Simulation summary

* IrGeP (Pmn21): r2SCAN bulk modulus B 185 GPa
* β-mercuric sulfide (F-43m): Stillinger-Weber (force field) bulk modulus B 69 GPa [measured: HgS (cinnabar): bulk modulus = 19.4 GPa (isothermal, powder XRD)]
* MnCoRu4Sb2 (P4/mmm), 1 + 1 superlattice: PET-OMat-S (machine-learned potential) bulk modulus B 177 GPa
* GaHf<sub>2</sub>B (R3m): PET-OMat-S (machine-learned potential) bulk modulus B 109 GPa